At the GGA-PBEsol level, Al2Ga [I4/mmm] (remark: doubtful: the k-mesh, or the interpolation on it, may be too coarse) shows a volume of 16.6 Å³ per atom.
At the GGA-PBEsol level, HfTiGeSi3 [C2] (-1% uniaxial strain along [100]) shows a volume of 15.1 Å³ per atom.
According to SevenNet-0 (machine-learned potential), Ba3O2Se [I4/mmm] has a volume of 28.3 Å³ per atom.
According to MS2, YScLi2S4 [C2/m] has a volume of 19.0 Å³ per atom.